Computed values

With r²SCAN, we obtain for ZnGaAlS4 (No. 82) an elastic stiffness constant C16 of 1.2 GPa.
With r2SCAN+U, we obtain for CoMnCrO4 (P4122) (at 600 K) a κ_lat of 7.6 W/mK, a lattice contribution to thermal conductivity in the isotopically pure limit of 7.6 W/mK, a lattice thermal conductivity including grain-boundary scattering (100 nm grains) of 5.1 W/mK, a lattice thermal diffusivity of 2.1 mm²/s, a CV of 3.62 MJ/(m³ K) and a heat-capacity-weighted anharmonic linewidth-to-frequency ratio in percent of 3.1.
Calculations on electrons in SrZnPF (No. 129) with HSE06 + SOC yield a Seebeck coefficient S at T = 600 K and doping concentration 1e+18 cm⁻³ of -470 μV K⁻¹, a Seebeck coefficient S at T = 600 K and doping concentration 1e+19 cm⁻³ of -275 μV K⁻¹ and a Seebeck coefficient S at T = 600 K and doping concentration 1e+20 cm⁻³ of -106 μV K⁻¹.
With HSE06, we obtain for electrons in Tb(HCO2)3 (No. 160) a (PF/τ)_max (300 K) of 9.1 ×10¹⁰ W/(m K² s), a (PF/τ)_max (600 K) of 24 ×10¹⁰ W/(m K² s) and a (PF/τ)_max (900 K) of 42 ×10¹⁰ W/(m K² s).
With r²SCAN, we obtain for WO2(SeO3) (Cc) a n for E ∥ (θ = 75° from z, φ = 0° from x) of 1.973, a refractive index for light polarized along the b axis of 2.016 and a n for E ∥ (θ = 15° from z, φ = 180° from x) of 2.303.
With PBEsol + SOC, we obtain for TlBi2 (No. 191) a relative increase in electrical resistivity with temperature at 300 K of 0.34 % per K, a specific electrical resistance at 77 K of 11 micro-ohm cm, a 8 nm wire resistivity at 300 K along the best of three axes of 47 micro-ohm cm, a 300 K current-weighted mean free path of conduction electrons of 2.9 nm, a τ_Drude (300 K) of 2.7 fs and an electronic heat conductivity λe at 300 K by the Wiedemann–Franz–Lorenz law of 16 W/mK.
Calculations on BiAuO3 (No. 62) (for T = 300 K) with r2SCAN+rVV10 yield a κ_lat of 6.3 W/mK, a lattice contribution to thermal conductivity in the isotopically pure limit of 6.3 W/mK, a lattice thermal conductivity including grain-boundary scattering (100 nm grains) of 4.4 W/mK, a lattice thermal diffusivity of 2.7 mm²/s, a CV of 2.33 MJ/(m³ K) and a heat-capacity-weighted anharmonic linewidth-to-frequency ratio in percent of 2.2.
With r²SCAN, we obtain for Zr4Al3 (No. 191) a Zr phonon band center of 155 cm⁻¹ and an Al phonon band center of 264 cm⁻¹.
With r²SCAN, we obtain for Co21Sn2B6 (No. 225) (for T = 600 K) a median heat-carrier MFP of 12 nm, a thermal-conductivity-weighted median phonon group velocity of 2.9 km s⁻¹ and a thermal-conductivity-weighted median phonon lifetime of 4.1 ps.
With r²SCAN, we obtain for Ag2PdO2 (No. 71) (for T = 300 K) a force from third-order IFCs as % of that from second-order IFCs at classical thermal displacements of 22, a percent of heat-carrying phonon scattering due to four-phonon processes of 24 and an off-diagonal contribution to lattice thermal conductivity in percent of 5.
With r2SCAN+rVV10, we obtain for Sr3P2S8 (No. 167) a vibrational Helmholtz free energy at 50 K of 43 meV/atom, a vibrational Helmholtz free energy at 100 K of 39 meV/atom, a vibrational Helmholtz free energy at 200 K of 22 meV/atom, a vibrational Helmholtz free energy at 298 K of -5 meV/atom, a vibrational Helmholtz free energy at 600 K of -127 meV/atom and a vibrational Helmholtz free energy at 1000 K of -346 meV/atom.
Calculations on Na5Co2S4Br (No. 107) (for T = 300 K) with r²SCAN yield a median heat-carrier MFP of 14 nm, a thermal-conductivity-weighted median phonon group velocity of 2.3 km s⁻¹ and a thermal-conductivity-weighted median phonon lifetime of 5.5 ps.
Calculations on BaSr3Bi2O (No. 107) (for T = 300 K) with r2SCAN+rVV10 yield a 50% thermal conductivity accumulation frequency at 100 nm grain size of 50 cm⁻¹ and a 90% thermal conductivity accumulation frequency at 100 nm grain size of 136 cm⁻¹.
With r²SCAN, we obtain for the Sn 3d core level of paolovite (Pd2Sn) (reference: white tin, in space group 141) an electron binding energy with the Fermi level taken as zero of 485.28 eV, a core-level ΔEb of 0.38 eV, a ΔBE (initial-state contribution) of 0.16 eV and a final-state part of the XPS binding energy shift of 0.22 eV.
Calculations on Cr2NiB2 (No. 71) with r²SCAN yield an average on-site harmonic force constant for chromium of 227 N/m, an average on-site harmonic force constant for nickel of 227 N/m and an average on-site harmonic force constant for boron of 228 N/m.
With r²SCAN, we obtain for CaY2Ge4O12 (No. 67) an rms vibrational amplitude of Ge in the a direction at 298 K of 0.067 Å, a r.m.s. amplitude of vibration of germanium parallel to the b axis at 298 K of 0.070 Å, a u_rms of Ge along c at 298 K of 0.066 Å, an rms vibrational amplitude of O in the a direction at 298 K of 0.087 Å, a r.m.s. amplitude of vibration of oxygen parallel to the b axis at 298 K of 0.089 Å and a u_rms of O along c at 298 K of 0.086 Å.
Calculations on SrSnSiO5 (No. 15) with r²SCAN yield a formation energy relative to the convex hull of 7 meV/atom, an atomisation energy per atom of 5.73 eV/atom, a D_calc of 5.05 g cm⁻³ and an E_form (SOC) of -2.735 eV/atom.
Calculations on electrons in Sr2Mg3H10 (C2/m) with HSE06 + SOC yield a (PF/τ)_max (300 K) of 7.1 ×10¹⁰ W/(m K² s), a (PF/τ)_max (600 K) of 16 ×10¹⁰ W/(m K² s) and a (PF/τ)_max (900 K) of 26 ×10¹⁰ W/(m K² s).
Calculations on Ca2NiTeO6 (No. 14) (for T = 300 K) with r2SCAN+U yield a 50% thermal conductivity accumulation frequency at 100 nm grain size of 91 cm⁻¹ and a 90% thermal conductivity accumulation frequency at 100 nm grain size of 210 cm⁻¹.
Calculations on BaNiCr2O8 (No. 148) (for T = 600 K) with r2SCAN+U yield a lattice thermal conductivity along the a axis within a single 100 nm grain of 1.5 W/mK, a b-axis lattice thermal conductivity of a single 100 nm grain of 1.5 W/mK and a phonon thermal conductivity in the c direction inside one 100 nm grain of 0.97 W/mK.
Calculations on La3NiAlS7 (P63) with r2SCAN and HSE06 yield a k²_max (thickness-shear mode) of 19.7 %, a thin-film piezo coefficient e31f (max.) of 1.38 C/m² and an energy harvesting figure of merit in the optimum orientation of 9.4 GPa.
Calculations on CaIrSiO6 (No. 163) with r2SCAN and HSE06 yield a maximum polar-mode LO frequency ωLO of 765 cm⁻¹.
With r²SCAN, we obtain for Ca2MgPd2 (Immm) an intrinsic resistivity at 300 K of 7 micro-ohm cm.
With r²SCAN, we obtain for NaCl-type ScSb a total e–ph coupling constant of 0.10, a share of the total EPC constant due to the three lowest-frequency phonon branches of 32 %, a Tc of 0.00 K, an anisotropic superconducting transition temperature of 0.00 K, a Sommerfeld constant γ including the electron-phonon factor (1 + λ) of 0.74 mJ/(K² mol of formula units) and a density of states at the Fermi level for both spins of 0.14 per eV per atom.